Calculated properties

Calculations on CHCCH<sub>2</sub>O* on Co(0001) with rev-vdW-DF2 yield a smallest bond length between C of the adsorbate and Co of the surface of 1.98 angstrom, a smallest bond length between O of the adsorbate and Co of the surface of 1.99 angstrom, a C–H bond length in the adsorbate of 1.10 angstrom, a max. C-C bond length (adsorbate) of 1.51 angstrom and a C–O bond length in the adsorbate of 1.46 angstrom.